At the r2SCAN level, the complex formed by O substituting for C and interstitial H in 3C-SiC (F-43m) (3C polytype, charge +1, C2v symmetry) shows a ⟨d(H–Si)⟩ (defect H, 2 neighbors, 90-site cell, 1 k-point) of 1.614 Å, a ⟨d(O–Si)⟩ (defect O, 2 neighbors, 90-site cell, 1 k-point) of 1.702 Å and a net μ_spin of 0 μ_B.